First-principles data

1. ZnCd2 intermetallic [Fm-3m]: r2SCAN+rVV10 volume 21.0 Å³ per atom
2. ordered AlP0.75As0.25 [R3m]: PET-OMat-S (machine-learned potential) volume 21.5 Å³ per atom
3. Li2HgSiSe4 [I-42m]: hybrid DFT (HSE06) volume 24.0 Å³ per atom
4. V5Ni intermetallic [Cmmm], at p = 4.5 GPa: MEAM (force field) volume 12.9 Å³ per atom